With harmonic transition-state theory on RPBE//rev-vdW-DF2, we obtain for the reaction RuOF4* → RuOF3* + F* on Ru(0001) a log10(k1/s⁻¹), forward step, T = 200 °C of 11.9, a log10(k1/s⁻¹), forward step, T = 300 °C of 12.2, a log10(k1/s⁻¹), forward step, T = 400 °C of 12.4, a log10 kb (s⁻¹ per site, unit coverages) at 300 °C of 6.3 and a log10 γ at 300 °C, γ = reaction probability per gas-surface collision of 0.0.